ordered Hf₀.₇₅Ti₀.₂₅O₂ (space group Cmmm) was studied in HSE06, where its calculated smallest direct gap equals 3.276 eV.

LaNi₃PtGa₆ (space group Amm2) was studied in HSE06, where its density of states within about 0.4 eV of the Fermi level equals 0.320 states/eV per atom.

Ba4Mg3Cu (space group P4/mmm) was studied in PBEsol (remark: without LO-TO splitting), where its highest zone-center phonon equals 163 cm⁻¹.

SrRuAl2 (space group Cmcm) was studied in PBEsol+DMFT, where its largest lasting moment of a d shell in the paramagnet equals 0.087 μB, its largest instantaneous moment of a d shell equals 1.351 μB and its mass enhancement of the quasiparticles equals 1.069.

Cu₂PbSe₂Te (space group Imm2) was studied in PBEsol, where its formation energy equals -0.12 eV per atom.

Within OFR2, UPt₂In (space group I4/mmm) (+1% biaxial strain in the (001) plane) is found to have a magnetic moment of 0.00 μB per atom.

Within BEEF-vdW, BaZrN₂ (space group R3̄m) is found to have a volume of 16.2 Å³ per atom.

V2GaC (space group R-3m) was studied in r2SCAN+SOC, where its density of states within about 0.2 eV of the Fermi level equals 0.601 states/eV per atom and its mean Fermi velocity equals 3.272 10⁵ m/s.

ordered HgSnAs₀.₅Sb₁.₅ (space group Cm) was studied in r2SCAN, where its formation energy equals 0.03 eV per atom.

Mg4RuCu3 (space group P4/mmm) was studied in r2SCAN, where its volume equals 15.1 Å³ per atom.

Within HSE06, Ga4AlBN6 (space group P3m1) is found to have a calculated band gap of 3.68 eV.

InAlSe₃ (space group Cmc2₁) (+3% biaxial strain in the (010) plane) was studied in HSE06+D3, where its calculated band gap equals 1.70 eV.

SrPtO₃ (space group Imma) was studied in PBEsol (remark: doubtful: the gap is so narrow that the bands may be inverted), where its hole mass (harmonic mean over directions) equals 1.706 m_e.

Within HSE06, InAl₃N₃Sb (space group P3m1) (remark: doubtful: it includes the strain energy of another functional's geometry) is found to have a formation energy of -0.98 eV per atom.

AgTe₂O₅ (space group C2/c) (+1.6% biaxial strain in the (001) plane) was studied in r2SCAN+D3(BJ) (remark: doubtful), where its shortest distance from O to its first shell of neighbours equals 1.867 Å.

Within HSE06, C₄H₇BrINTe₂ (space group Cc) (+2% uniaxial strain along [001]) is found to have a longest distance from H to its first shell of neighbours of 1.095 Å and a mean transverse strain of -0.131 %.